Simulation summary

When hexagonal perovskite Ba5Ta4O15 (-0.8% uniaxial strain along [1-100]) is calculated with DFT-r2SCAN (remark: without LO-TO splitting), the top zone-centre optical mode is 866 cm-1.
When LaLuPS in R3m, #160 is calculated with DFT-HSE06, the calculated VBM–CBM gap is 0.00 eV.
When AgInC4P2N2 in Cmm2, #35 is calculated with AM05, the directionally averaged hole effective mass (harmonic mean) is 2.117 m_0.
We ran LAK on Tl2GeCl5Br in I4mm and found that its calculated VBM–CBM gap is 2.34 eV.